Computed values

baddeleyite-type hafnium(IV) oxide, pair made of a substitutional Ti impurity at the Hf site and F in an interstitial position (Ti_Hf–F_i), charge -2, spin 1/2, about C1 symmetry, nucleus: Hf with 7 O at 2.02 to 2.27 Å, 3.34 Å from the atom with the most spin | r²SCAN on HSE06 geometries | net spin on the atom (in its Voronoi cell) 0.002 electrons